| compound | symmetry | case | method | remark | ΔE_B(In 3d) relative to the perfect crystal (initial state, mean of 6 atoms 3.3 Å from the defect centre) [eV] | ΔE_B(In 3d) relative to the perfect crystal (initial state, mean of 3 atoms 3.8 Å from the defect centre) [eV] |
|---|---|---|---|---|---|---|
| bixbyite indium oxide | Ia3̄ | Na substituting for In, charge state -2, at the In site with 6 O neighbors at 2.18 Å | r2SCAN | such values missed their lab check, which had only other elements | -0.86 | -0.68 |